Task: estimate the optB88-vdW result for Be2MnCo (space group Fm-3m, No. 225).
Answer: net magnetic moment μ 0.73 μ_B/atom

Q: What does r²SCAN+rVV10 give for alpha-Ti (space group P63/mmc)?
A: The electronic density of states near the Fermi level (within about 0.4 eV) is 1.075 states/eV per atom.

Q: What does DFT-PBE give for the (11-20) face of Cd2AsCl (space group P3m1, No. 156) (slab thickness = 6.7 Å)?
A: The ionization energy is 5.26 eV.

Q: What does HSE06@PBE give for Si3As3N (space group P63/m)?
A: The calculated E_g is 0.83 eV.

Task: estimate the hybrid DFT (HSE06) result for ordered Sn0.5Si0.5S2 (space group P-4m2, No. 115).
Answer: calculated widest band gap in the vicinity of the Fermi level 2.366 eV and calculated energy gap between occupied and unoccupied states 2.366 eV

Task: estimate the DFT-PBE result for the (11-20) surface of delafossite PdCoO2 (space group R-3m) (8.4 Å film).
Answer: electronic density of states near the Fermi level (within about 0.2 eV) 0.516 states/eV per atom

Task: estimate the DFT-PBE result for Pb2TiSnO6 (space group Amm2).
Answer: lattice constant a 3.999 angstrom, b 7.997 angstrom, unit-cell edge length c 8.693 angstrom, theoretical density 8.088 g/cm^3, mean nearest-neighbour distance 2.051 angstrom and shortest interatomic distance 1.771 angstrom

Task: estimate the DFT-PBEsol result for Sn_Sb in CsHgSb (space group P63/mmc, No. 194) (12.5% Sn substitution) (remark: doubtful: the moment doesn't fit the electron count, so bands are partly filled on this k-mesh).
Answer: total spin moment per cell 0.683 μ_B and highest spin moment of any atom 0.163 μ_B

Task: estimate the PET-OMAD-S (machine-learned potential) result for Ag_Cu in LiBeIrCu (space group F-43m, No. 216) (1 in every 8 substituted).
Answer: substitutional energy 0.38 eV

Task: estimate the DFT-PBE result for the (010) surface of Ta2O5 (space group Pmmn) (6.6 Å film).
Answer: mean nearest-neighbour distance 1.939 angstrom, slab thickness between the outermost nuclei 4.562 angstrom and shortest interatomic distance 1.892 angstrom

Task: estimate the PBE+D3(BJ) result for Sb2SeSTe (space group P2/m, No. 10).
Answer: calculated E_g 0.38 eV

Q: What does hybrid DFT (HSE06) give for a sheet of ZrSnS2Se2 (space group Pm) (1 layer)?
A: The calculated direct band gap is 1.259 eV.

Task: estimate the revTPSS result for CaNiH3 (space group R-3m, No. 166).
Answer: electronic density of states near the Fermi level (within about 0.4 eV) 0.173 states/eV per atom

Q: What does DFT-PBE give for Bi_Sn in SrSnN2 (space group P4/nmm, No. 129) (1 in every 8 substituted)?
A: The lattice constant a is 4.061 angstrom, the unit-cell edge length c is 8.469 angstrom, the average distance from the dopant site to its 5 nearest neighbors is 2.282 angstrom and the volumetric strain based on volume per atom is 1.960 %.

Task: estimate the DFT-PBEsol result for HfSi2GeO8 (space group P-1, No. 2).
Answer: calculated E_g 2.76 eV

Q: What does DFT-PBE give for the (11-20) face of KMgAs (space group P63mc, No. 186) (slab thickness = 4.5 Å) (remark: doubtful: it includes the strain energy of another functional's geometry)?
A: The surface formation energy is 0.38 J m⁻².